Calculated properties

Crystal, Case, Method, Remark, Minimum formation energy among the sites for charge +1 [eV], Formation energy at the most stable site in charge state -1 (hydride only at charge -1) [eV]
H_i in low-density a-InGaZnO4 (ρ = 5.53 g/cm³), "168-atom cell, configuration 7, Fermi energy at the conduction band edge, ½H2 reference", DD-PBE0, a learned potential made the glass; not checked against measurements, -0.56, -0.38